Computed values

Crystal	Symmetry	Method	Remark	Energy of mixing from TiN and CrN in the Fm-3m structure [meV/atom]
TiCr3N4	Pm-3m	MACE-MPA-0 (machine-learned potential)	not the ground state; doubtful: the cell and its end members may not have kept one structure	-3.135